At the r2SCAN level, Ba$_2$LaCu$_3$O$_6$ [P4/mmm, #123] shows a bulk modulus (K) of 96.4 GPa.